Q: What does r2SCAN meta-GGA give for InAl7N5AsP2 (space group Pm)?
A: The highest Γ-point phonon frequency of the simulation cell is 725.3 1/cm and the enthalpy of mixing ΔH<sub>mix</sub> from the Pm end members InAl<sub>7</sub>N<sub>5</sub>P<sub>3</sub> and InAl<sub>7</sub>N<sub>5</sub>As<sub>3</sub> is -4.113 meV atom⁻¹.

Q: What does PET-MAD-S 1.6 (machine-learned potential) give for BiGa<sub>4</sub>Sb<sub>3</sub> (space group P-43m)?
A: The highest Γ-point phonon frequency of the simulation cell is 213.5 1/cm and the enthalpy of mixing ΔH<sub>mix</sub> from the F-43m end members GaSb and GaBi is 7.104 meV atom⁻¹.

Q: What does MACE-MPA-0 (machine-learned potential) give for dicobalt boride (space group I4/mcm)?
A: The highest Γ-point phonon frequency of the simulation cell is 504.6 1/cm.

Q: What does r²SCAN+D3(BJ) give for Ba<sub>2</sub>TeBr<sub>2</sub> (space group R-3m)?
A: The highest Γ-point phonon frequency of the simulation cell is 127.7 1/cm.

Task: estimate the r2SCAN meta-GGA result for cesium tin bromide (space group R-3c).
Answer: highest Γ-point phonon frequency of the simulation cell 153.2 1/cm

Task: estimate the DFT (PBEsol) result for Sr3Ca5Ru2N8 (space group P1) (remark: doubtful: differences from other cells or methods may come from unequal k-meshes, smearings or other settings).
Answer: highest Γ-point phonon frequency of the simulation cell 703.5 1/cm

Q: What does r²SCAN+D3(BJ)-ATM give for titanium dioxide (space group Pa-3) (on the lattice of GeO2)?
A: The highest Γ-point phonon frequency of the simulation cell is 794.5 1/cm.

Q: What does rev-vdW-DF2 give for lanthanum bromide (space group Cmcm)?
A: The highest Γ-point phonon frequency of the simulation cell is 164.2 1/cm.

Task: estimate the MACE-MPA-0 (machine-learned potential) result for TaW5Li4 (space group Cmmm).
Answer: highest Γ-point phonon frequency of the simulation cell 337.8 1/cm

Q: What does PET-OMat-S (machine-learned potential) give for TiCoNiZn (space group F222)?
A: The highest Γ-point phonon frequency of the simulation cell is 291.2 1/cm.

Task: estimate the PET-MAD-S 1.6 (machine-learned potential) result for PbSn<sub>3</sub>CaS<sub>5</sub> (space group Imm2).
Answer: highest Γ-point phonon frequency of the simulation cell 242.4 1/cm

Q: What does MACE-MPA-0+D3(BJ) (machine-learned potential) give for Sc<sub>2</sub>O<sub>2</sub>IBr (space group C2/m)?
A: The highest Γ-point phonon frequency of the simulation cell is 570.6 1/cm.

Q: What does PET-OMat-S (machine-learned potential) give for Fe<sub>2</sub>MgO<sub>3</sub> (space group C2/m) (at 4.5 GPa) (remark: not the ground state; doubtful)?
A: The highest Γ-point phonon frequency of the simulation cell is 527.7 1/cm.

Q: What does DFT (PBEsol) give for molybdenum diphosphide (space group P-6m2)?
A: The highest Γ-point phonon frequency of the simulation cell is 552.6 1/cm.

Task: estimate the r2SCAN meta-GGA result for tin sesquioxide (space group P2<sub>1</sub>/c).
Answer: highest Γ-point phonon frequency of the simulation cell 647.7 1/cm

Q: What does r2SCAN meta-GGA give for HfGe<sub>5</sub>N<sub>8</sub> (space group I-4)?
A: The highest Γ-point phonon frequency of the simulation cell is 876.9 1/cm.

Task: estimate the MACE-MPA-0 (machine-learned potential) result for ZnMn<sub>3</sub>S<sub>2</sub>Te<sub>2</sub> (space group Pm) (+3.6% shear strain between [001] and [010]).
Answer: highest Γ-point phonon frequency of the simulation cell 279.0 1/cm

Task: estimate the r2SCAN meta-GGA result for In2SeBr6 (space group I4/m).
Answer: highest Γ-point phonon frequency of the simulation cell 206.2 1/cm

Q: What does PBEsol+D3(BJ)-ATM give for aluminum monoxide (space group I4/mmm)?
A: The highest Γ-point phonon frequency of the simulation cell is 724.4 1/cm.

Q: What does HSE06 hybrid DFT give for LuSc3S3O4 (space group Amm2)?
A: The highest Γ-point phonon frequency of the simulation cell is 612.1 1/cm.

Task: estimate the HSE06 hybrid DFT result for Rb2KInI2Br2 (space group P2/m, no. 10).
Answer: highest Γ-point phonon frequency of the simulation cell 121.1 1/cm and enthalpy of mixing ΔH<sub>mix</sub> from the P2/m end members Rb<sub>2</sub>KInBr<sub>4</sub> and Rb<sub>2</sub>KInI<sub>4</sub> 12.83 meV atom⁻¹

Task: estimate the r2SCAN meta-GGA result for indium germanate (space group Fd-3m).
Answer: highest Γ-point phonon frequency of the simulation cell 817.7 1/cm

Task: estimate the DFT (PBEsol) result for barium gallate (space group Fd-3m).
Answer: highest Γ-point phonon frequency of the simulation cell 682.1 1/cm and Poisson's ratio ν<sub>H</sub> in the Hill approximation 0.430

Q: What does r2SCAN meta-GGA give for lead sulfide (space group F-43m)?
A: The highest Γ-point phonon frequency of the simulation cell is 225.5 1/cm.

Q: What does r2SCAN meta-GGA give for ZnGa2S4 (space group I-42m)?
A: The highest Γ-point phonon frequency of the simulation cell is 365.2 1/cm.

Q: What does r2SCAN meta-GGA give for Al3GaN4 (space group P-43m)?
A: The highest Γ-point phonon frequency of the simulation cell is 725.8 1/cm and the enthalpy of mixing ΔH<sub>mix</sub> from the F-43m end members AlN and GaN is 0.169 meV atom⁻¹.

Task: estimate the r2SCAN meta-GGA result for Pd<sub>2</sub>K<sub>4</sub>Te<sub>3</sub>Se (space group Cm).
Answer: highest Γ-point phonon frequency of the simulation cell 202.6 1/cm and enthalpy of mixing ΔH<sub>mix</sub> from the Immm end members K<sub>2</sub>PdSe<sub>2</sub> and K<sub>2</sub>PdTe<sub>2</sub> 9.726 meV atom⁻¹

Q: What does HSE06+D3(BJ) give for Au<sub>2</sub>Se<sub>2</sub>BrCl (space group P1)?
A: The highest Γ-point phonon frequency of the simulation cell is 339.5 1/cm and the enthalpy of mixing ΔH<sub>mix</sub> from the P-1 end members AuSeCl and AuSeBr is 0.547 meV atom⁻¹.

Task: estimate the EAM (force field) result for Ni<sub>2</sub>CuPt (space group P4/mmm).
Answer: highest Γ-point phonon frequency of the simulation cell 289.6 1/cm and enthalpy of mixing ΔH<sub>mix</sub> from the Pm-3m end members PtNi<sub>3</sub> and PtCu<sub>3</sub> 5.521 meV atom⁻¹

Task: estimate the r2SCAN meta-GGA result for SnHgCu<sub>2</sub>TeSe<sub>3</sub> (space group Cm).
Answer: highest Γ-point phonon frequency of the simulation cell 220.7 1/cm and enthalpy of mixing ΔH<sub>mix</sub> from the I-42m end members Cu<sub>2</sub>HgSnTe<sub>4</sub> and Cu<sub>2</sub>HgSnSe<sub>4</sub> 8.916 meV atom⁻¹

Q: What does PBEsol+D3 give for Hg2SeS (space group Cmmm)?
A: The highest Γ-point phonon frequency of the simulation cell is 299.2 1/cm and the enthalpy of mixing ΔH<sub>mix</sub> from the P42/mnm end members HgS and HgSe is 2.620 meV atom⁻¹.

Task: estimate the r2SCAN meta-GGA result for AgGaSe2 (space group C2).
Answer: highest Γ-point phonon frequency of the simulation cell 266.4 1/cm